Simulation summary

formula & space group & theory & result \\
\hline
CeVBr6 & C2/m & r2SCAN+U+rVV10 & net spin moment 0.38 μB per atom \\
K4Tc2OCl10 & I4/mmm, no. 139 & HSE06 & calculated bandgap 2.98 eV \\
Mg2Ni5GeB2 & P4/mbm, no. 127 & r2SCAN & electronic density of states at the Fermi level N(EF) 0.50 per eV per atom \\
Li2PaPd5 & I4/mmm, no. 139 & r2SCAN & absorption cross section per unit volume of a small sphere in water from 400 to 700 nm 11 μm²/μm³; absorption cross section per unit volume of a small sphere in water from 700 to 1350 nm 3.7 μm²/μm³ \\